{"formula": "amorphous Ga-Zn oxide (Ga:Zn = 1:2)", "case": "Zn atom (bonded to 4 O at 2.00 to 2.05 Å), defect-free, quenched sample 7", "xc": "LAK on r²SCAN geometries", "remark": "such values missed their lab check; a learned potential made the glass", "quadrupole coupling C_Q of ⁶⁷Zn [MHz]": -18.8}
{"formula": "OH-terminated α-quartz SiO₂(0001) with 9.7 geminal OH groups per nm²", "case": "ordered monolayer of the aminosilane C15H36N2Si (O-H* + R-SiMe2(NMe2) → O-SiMe2R* + HNMe2, R = 11-aminoundecyl), molecules packed at 1.95 per nm², 2 to a cell", "xc": "rev-vdW-DF2", "remark": "this kind of calculation missed its lab check", "monolayer thickness (from the uncoated surface's top atom to the molecules', not counting H) [Å]": 8.2}
{"formula": "HfN film grown by thermal ALD from successive HfBr₄, NH₃ and H₂ exposures, in that order, on Hf/N-terminated HfN(100)", "case": "doses: 10 Pa for 2 s then 100 Pa for 10 s then 100 Pa for 10 s, with 5 s purges", "xc": "a mean-field microkinetic model on r²SCAN+rVV10//rev-vdW-DF2 (worse than guessing on published processes)", "remark": "this model missed its lab check; the model lacks some of a nitride's states, so a lack of growth may be false; no growth of HfN; that may be false, as this functional puts deposition too far uphill", "net Hf growth per cycle (100 °C) [atoms/nm²]": 0.00, "net N growth per cycle (100 °C) [atoms/nm²]": 0.00, "net Hf growth per cycle (200 °C) [atoms/nm²]": 0.00, "net N growth per cycle (200 °C) [atoms/nm²]": 0.00, "net Hf growth per cycle (300 °C) [atoms/nm²]": 0.00, "net N growth per cycle (300 °C) [atoms/nm²]": 0.00}
{"formula": "low-density a-InGaZnO₄ model with ρ = 5.53 g·cm⁻³", "case": "O atom (bonded to 3 In and 1 Zn; 3.80 Å from the defect) at an O vacancy with one H 2.5 Å away (charge -1; as H on metal; the missing O was bonded to 4 In; the metals nearest to the vacant site are In at 1.9 Å, In at 2.0 Å, In at 2.5 Å, In at 2.7 Å and Ga at 3.6 Å)", "xc": "r2SCAN meta-GGA", "remark": "such values missed their lab check; a learned potential made the glass; metals trap two of the electrons, and in HSE06 such forms are almost never as stable as charge +1; includes a lasting rearrangement of the glass", "quadrupole coupling C_Q of ¹⁷O [MHz]": -1.38, "field-gradient asymmetry η": 0.74}
{"formula": "In-Ga-Zn oxide (amorphous, 3:1:1 metal atomic ratio)", "case": "O atom (neighbours Ga at 1.84 Å (which has 4 O), Zn at 2.04 Å (5 O), Zn at 2.17 Å (4 O), In at 2.22 Å (4 O); 2.71 Å from the defect) at an O vacancy (charge 0; the missing O was bonded to 2 In and 2 Zn; nearest metals In at 1.6 Å, In at 1.8 Å, Zn at 2.3 Å, Zn at 2.5 Å and Zn at 3.2 Å), smeared by 1 eV, energy axis anchored to the peak position measured for ZnO", "xc": "LAK with a full core hole on r²SCAN geometries", "remark": "such values missed their lab check; a learned potential made the glass; includes a lasting rearrangement of the glass", "onset of the O K-edge absorption (where the cross-section reaches 0.25 Mb) [eV]": 531.65, "centroid of the O K-edge absorption (over 528 to 548 eV) [eV]": 538.53, "peak energy of the O K-edge absorption (1st of 3 peaks) [eV]": 533.6, "peak energy of the O K-edge absorption (2nd of 3 peaks) [eV]": 538.9, "peak energy of the O K-edge absorption (3rd of 3 peaks) [eV]": 542.8}
{"formula": "gaseous Hf(OMe)4(PH3)", "case": "name: tetramethoxo(phosphine)hafnium", "xc": "G0W0@ωB97X-D3(BJ)//ωB97X-D3(BJ)", "remark": "not checked against measurements", "binding energy of occupied level 7 (counted from the highest, with levels of like energy grouped) [eV]": 14.2, "binding energy of occupied level 8 (counted from the highest, with levels of like energy grouped) [eV]": 14.7, "binding energy of occupied level 9 (counted from the highest, with levels of like energy grouped) [eV]": 14.8, "binding energy of occupied level 10 (counted from the highest, with levels of like energy grouped) [eV]": 14.9, "binding energy of occupied level 11 (counted from the highest, with levels of like energy grouped) [eV]": 15.1, "binding energy of occupied level 12 (counted from the highest, with levels of like energy grouped) [eV]": 15.1}
{"formula": "amorphous HfO2 on amorphous InGa3Zn2O8", "case": "O atom (bonded to 1 H at 1.00 Å and 3 Hf at 2.17 to 2.31 Å; bonded to the added H; 3.3 Å into the amorphous HfO2 from the interface) at an O vacancy with added 2 H (charge +4; 1.0 Å into the amorphous HfO2 from the interface) in a stack", "xc": "r²SCAN ΔSCF on HSE06 geometries", "remark": "atoms' shifts narrowly missed their lab check; one small model of the interface; includes a wider rearrangement of the stack; the passivant doesn't stay bonded at the defect", "core-level O 1s binding-energy shift (relative to the same atom without the defect) [eV]": 1.91}
{"formula": "cubic RuAl (ruthenium aluminide)", "sg": "Pm3̄m", "case": "K solute, Δμi ≤ 0 and vacancy E_f ≥ 0 as the only bounds on the rich limits, no limits from other compounds", "xc": "RPBE on r²SCAN geometries", "remark": "the same calculation in r2SCAN missed its lab check; this route is in doubt", "equilibrium activation energy of diffusion by Al vacancies, from its most stable site (Ru-rich) [eV]": 5.07, "equilibrium activation energy of diffusion by Al vacancies, from its most stable site (Al-rich) [eV]": 8.88}
{"formula": "amorphous Ga2O3", "case": "O atom (of those within 4 Å) whose 1s level changes most at an O vacancy holding one H (charge +1)", "xc": "r²SCAN ΔSCF", "remark": "not checked against measurements; a learned potential made the glass; some sites include a lasting rearrangement of the glass", "scatter (1σ) of the core-level O 1s binding-energy shift (over 24 sites) [eV]": 0.43}
{"formula": "a-Ta₃N₅", "case": "one He atom, energetically preferred site in one glass model, centered 2.37 Å from the nearest atom of the unperturbed network, closest approach He–N at 2.45 Å", "xc": "r²SCAN+rVV10", "remark": "not checked against measurements; a learned potential made the glass", "solution energy (from the free gas, negative if bound) [eV]": 0.23, "zero-point correction to the solution energy [eV]": 0.05}
{"formula": "gaseous GeH2(iPr)", "case": "name: dihydrido(isopropyl)germanium", "xc": "binary-encounter-Bethe (BEB) theory on G0W0 levels//ωB97X-D3(BJ)", "remark": "not checked against measurements", "total electron-impact ionization cross section at 70 eV [Å²]": 13.7, "total electron-impact ionization cross section at 100 eV [Å²]": 12.9, "total electron-impact ionization cross section at 200 eV [Å²]": 9.85, "total electron-impact ionization cross section at 500 eV [Å²]": 5.59, "total electron-impact ionization cross section at 1000 eV [Å²]": 3.34}
{"formula": "the gas-phase protolysis SiCl2(OCH3)2 + CH3OH → SiCl(OCH3)3 + HCl", "xc": "PBE0-D3(BJ)//ωB97X-D3(BJ)", "reaction enthalpy at 298 K [kJ/mol]": -16.5}
{"formula": "hydrogenated amorphous silicon carbide (a-SiC:H, 42 at.% H, Si₄₀C₄₄H₆₀ cell)", "case": "reaction Si-CH3 + CH3OH → Si-OCH3 + CH4 of one molecule with one Si-CH3 bond, one Si–C bond (1.85 Å, chosen for a low saddle-point energy), Si under attack 4-fold coordinated by C, leaving C shared by 3 H and 1 Si at 105°, 111° and 116° to the bond", "xc": "rev-vdW-DF2 on r²SCAN+rVV10 geometries", "remark": "barely checked against measurements; the glass is a bond-switching model; probably about 0.2 eV too low, to judge by coupled cluster on molecules", "transition-state energy (relative to the free gas and the empty glass) [eV]": 1.61, "activation barrier (from the molecule's lowest state beside the bond) [eV]": 1.39}
{"formula": "product complex of the gas-phase ligand exchange Ni(CH2CHCH2)Cp + SiCl(CH3)3 → NiCpCl + Si(CH2CHCH2)(CH3)3", "case": "2S+1 = 1", "xc": "ωB97M-V//ωB97X-D3(BJ)", "remark": "not checked against measurements", "enthalpy at 298 K relative to the separated reactants [kJ/mol]": 8.4}
{"formula": "Si₃H₈(ads) → SiH₃SiHSiH₃(ads) + H(ads) on RhSi(011) (MnP structure, b < a < c), Si termination, Si precoverage 12.6 nm⁻²", "case": "surface cell area 1.58 nm²", "xc": "r²SCAN+rVV10//rev-vdW-DF2", "remark": "the same calculation in rev-vdW-DF2 missed its lab check on clean surfaces' barriers; the search may have missed a lower arrangement of the layer; the clean surface was searched harder than the layer; it binds differently on the clean surface", "energy of the transition state less that on the clean surface, both relative to the gas [eV]": -0.02}
{"formula": "a Si vacancy near the interface of SiO2 on Si0.75Ge0.25(001) strained to Si", "case": "7.8 Å into the Si0.75Ge0.25 from interface 1, at a site bonded to 1 Ge + 3 Si", "xc": "HSE06 hybrid DFT", "remark": "one site in one model", "net spin moment (charge state -1) [μB]": 1, "shortest distance across the vacancy, Si-Si (charge state -1) [Å]": 2.71, "largest Hirshfeld spin of one atom, on Si (charge state -1) [μB]": 0.42}
{"formula": "3C-silicon carbide", "case": "Cu substitutional on C (Cu_C), charge state +2, 1 unpaired electron, free-carrier scattering neglected, defect concentration 1 × 10²⁰ cm⁻³", "xc": "PBEsol (partly with r²SCAN force constants) + T-matrix and Boltzmann transport", "remark": "the same calculation in r2SCAN missed its lab check on dopants that give free carriers; the defect's scattering is probably a little low; leaves out scattering by the defect's spin or reorientation; rough, as its electronic state depends on the k-points; sensitive to a small gap between the defect's levels", "mean phonon-defect scattering rate (2 THz) [ns⁻¹]": 8.1, "mean phonon-defect scattering rate (3 THz) [ns⁻¹]": 260, "mean phonon-defect scattering rate (4 THz) [ns⁻¹]": 64, "mean phonon-defect scattering rate (6 THz) [ns⁻¹]": 170, "mean phonon-defect scattering rate (8 THz) [ns⁻¹]": 160, "mean phonon-defect scattering rate (12 THz) [ns⁻¹]": 160}
{"formula": "dimerized Si(100) (2×1) with a single Br chemisorbed on every dimer atom", "case": "one impact of a neutral 50 eV Ar atom, at 55° polar incidence onto a 0 K slab, trajectory passing 1.80 Å from Br 2.1 Å over the top and 1.84 Å from Br 2.1 Å over the top, depths measured from the host's highest atom, positive downward, negative above", "xc": "r²SCAN molecular dynamics", "remark": "one trajectory, not a mean", "distance from the projectile to its nearest atom (at 0.8 fs) [Å]": 3.91, "distance from the projectile to its nearest atom (at 5 fs) [Å]": 3.68, "distance from the projectile to its nearest atom (at 9.2 fs) [Å]": 3.55, "distance from the projectile to its nearest atom (at 13.4 fs) [Å]": 3.54, "distance from the projectile to its nearest atom (at 17.6 fs) [Å]": 3.20, "distance from the projectile to its nearest atom (at 21.8 fs) [Å]": 2.71}
{"formula": "Ir in place of one Si atom in the top plane of the Co/Si-terminated CoSi(100) surface", "xc": "BEEF-vdW on rescaled rev-vdW-DF2 geometries", "remark": "the same calculation in rev-vdW-DF2 missed its lab check on pure metals; the clean slab may be magnetic", "substitution energy (Ir taken from solid Ir, Si returned to solid Si) [eV]": 1.88}
{"formula": "orthorhombic (Pca2_1) Hf₀.₅Zr₀.₅O₂(111) ferroelectric capacitor with Ru(0001) electrodes at zero bias", "case": "6 cation planes thick, ordered alloy, hcp Ru strained to fit the film, abrupt single-domain model, polarization counted from cubic fluorite, with Ta in place of the metal of the electrode's first plane at its top interface, polarized away from the top interface, at the interface that the polarization points away from", "xc": "r²SCAN+rVV10", "remark": "not checked against measurements; an electrode reconstructed", "distance from the film's outermost cations to the electrode's first plane [Å]": 3.04, "buckling of the electrode's first plane [Å]": 0.97, "Bader charge of the nearer half of the electrode [e/nm²]": 2.96, "mean Bader charge of the film's outermost O [e]": -1.33, "greatest height of the film's O beyond its outermost cations [Å]": 1.08}
{"formula": "reaction ZrCp2Cl2* → ZrCp2Cl* + Cl* on Al-terminated D023-ZrAl3(110)", "xc": "RPBE//rev-vdW-DF2", "remark": "this method puts whole depositions too far uphill", "reaction energy (each species adsorbed separately) [eV]": -0.30}
{"formula": "splitting of surface-bound CH₃CH₂OH into surface-bound CH₂CH₂OH and one hydrogen adatom on iridium (111) precovered with methylcyclopentadienyl at an areal density of 1.9 nm⁻²", "case": "surface cell area 1.61 nm²", "xc": "rev-vdW-DF2", "remark": "this method missed its lab check on clean surfaces' barriers; any barrier to entering the layer is left out", "energy of the transition state relative to the gas-phase reactant [eV]": 0.21}
{"formula": "cubic RhAl (rhodium aluminide)", "sg": "Pm3̄m", "case": "phosphorus trapped by the rhodium vacancy, 8 Al and 6 Rh around the P atom, energy to form the vacancy counted, P2 gas as the P source, removed Rh placed in a pure Rh reservoir", "xc": "r2SCAN meta-GGA", "remark": "not checked against measurements", "solution energy (without zero-point energy) [eV]": 2.87, "solution energy (with zero-point energy) [eV]": 2.88}
{"formula": "gas-phase oxidative addition Ru(PhEt) + SiHCl3 → RuH(SiCl3)(PhEt)", "case": "PhEt: ethylbenzene", "xc": "ωB97X-D3(BJ)", "remark": "an atom bridges the metal and another atom in the product", "Hirshfeld charge on the Ru in the product [e]": 0.17}